Computed values

1. Li3VO4 (space group P2/c), -3% strain applied along the [010] axis: GGA-PBEsol hole mass (harmonic mean over directions) 1.423 m_e, energy relative to the unstrained cell 4.718 meV/atom, uniaxial stress, positive in tension -5.768 GPa
2. Ag4TeF2 (space group I4/mmm): rev-vdW-DF2 hole mass (harmonic mean over directions) 0.908 m_e
3. wurtzite CdSe (space group P63mc), +2.25% [11-20]/[0001] shear strain: GGA-PBEsol hole mass (harmonic mean over directions) 0.165 m_e, energy relative to the unstrained cell 0.572 meV/atom, shear stress 0.290 GPa; vs expt.: unstrained CdSe (P63mc): hole mass 0.6 m_e
4. LaInSeTe (space group R3m): BLYP hole mass (harmonic mean over directions) 0.373 m_e, shear modulus (Hill average) 11.81 GPa, Young's modulus (Hill average) 29.18 GPa, elastic constant C11 45.63 GPa, elastic constant C12 13.17 GPa
5. CdS2O7 (space group P-1): GGA-PBEsol (remark: doubtful) hole mass (harmonic mean over directions) 3.412 m_e
6. ordered Zr0.25Hf0.75S0.25Se1.75 (space group Cm): rev-vdW-DF2 (remark: doubtful: the gap is so narrow that the bands may be inverted) hole mass (harmonic mean over directions) 0.248 m_e
7. ZrPt2S4Te2 (space group C2/m): r²SCAN+D3(BJ) (remark: doubtful: the gap is so narrow that the bands may be inverted) hole mass (harmonic mean over directions) 0.267 m_e
8. Cs2GeCl3Br (space group I4mm): r²SCAN hole mass (harmonic mean over directions) 0.236 m_e